DFT results

According to HSE06 hybrid DFT, a Ga–Cu defect pair (Ga_Al–Cu_i) in alpha-alumina (charge +3, spin 1, about C1 symmetry, nucleus: Ga with 6 O at 1.85 to 2.20 Å, part of the defect, 3.78 Å from the atom with the most spin) (remark: the isotropic part lacks core polarization) has a ⁶⁹Ga isotropic hyperfine coupling of -3.37 MHz and a ⁶⁹Ga anisotropic hyperfine parameter b (A∥ = a + 2b) of 0.78 MHz.
According to HSE06 hybrid DFT, a Mn–H defect pair (Mn_Ga–H_i) in gallium nitride (charge +1, spin 2, about Cs symmetry, nucleus: Ga with 4 N at 1.94 to 1.97 Å, 3.34 Å from the atom with the most spin, mean of 2 alike) (remark: the isotropic part lacks core polarization) has a ⁶⁹Ga isotropic hyperfine coupling of 21.1 MHz and a ⁶⁹Ga anisotropic hyperfine parameter b (A∥ = a + 2b) of 1.19 MHz.
At the r²SCAN on HSE06 geometries level, an Os-for-Ga substitution in beta-gallium oxide (charge +2, spin 3/2, on the Ga site with 6 O at a mean 2.00 Å, about Cs symmetry, nucleus: Ga with 6 O at 1.90 to 2.19 Å, 3.17 Å from the atom with the most spin, mean of 2 alike) (remark: the isotropic part lacks core polarization; in a test radical the isotropic part was over 25% off the all-electron value) shows a ⁶⁹Ga isotropic hyperfine coupling of 25.6 MHz and a ⁶⁹Ga anisotropic hyperfine parameter b (A∥ = a + 2b) of 1.29 MHz.
At the DD-PBE0 on HSE06 geometries level, Ga on P's site in zinc-blende GaP [F-43m] (charge -1, spin 1/2, about Cs symmetry, nucleus: Ga with 3 P at 2.35 to 2.37 Å and 1 Ga at 2.52 Å, 2.52 Å from the atom with the most spin) (remark: the isotropic part lacks core polarization) shows a ⁶⁹Ga isotropic hyperfine coupling of 567 MHz and a ⁶⁹Ga anisotropic hyperfine parameter b (A∥ = a + 2b) of 71.9 MHz.
According to PBEsol on HSE06 geometries, a Ga–O defect pair (Ga_As–O_As) in gallium arsenide (charge 0, spin 1/2, about C1 symmetry, nucleus: Ga with 3 As at 2.44 to 2.49 Å and 1 Ga at 2.50 Å, 2.5 Å from the atom with the most spin) (remark: the isotropic part lacks core polarization) has a ⁶⁹Ga isotropic hyperfine coupling of 373 MHz and a ⁶⁹Ga anisotropic hyperfine parameter b (A∥ = a + 2b) of 44.5 MHz.
At the PBEsol on HSE06 geometries level, a Ga–Ga defect pair (Ga_Si–Ga_Si) in 4H-silicon carbide (4H polytype, charge -1, spin 1/2, on the hexagonal site of Si and the hexagonal site of Si, about Cs symmetry, nucleus: Ga with 4 C at 1.98 to 2.03 Å, part of the defect, 2.01 Å from the atom with the most spin, mean of 2 alike) (remark: the isotropic part lacks core polarization) shows a ⁶⁹Ga isotropic hyperfine coupling of -44.5 MHz and a ⁶⁹Ga anisotropic hyperfine parameter b (A∥ = a + 2b) of 17.6 MHz.
At the HSE06 hybrid DFT level, a Ga–Ta defect pair (Ga_Zr–Ta_Zr) in monoclinic zirconia (charge -1, spin 1/2, about C1 symmetry, nucleus: Ga with 6 O at 1.92 to 2.23 Å, part of the defect, 3.71 Å from the atom with the most spin) (remark: the isotropic part lacks core polarization) shows a ⁶⁹Ga isotropic hyperfine coupling of 31.5 MHz and a ⁶⁹Ga anisotropic hyperfine parameter b (A∥ = a + 2b) of 0.63 MHz.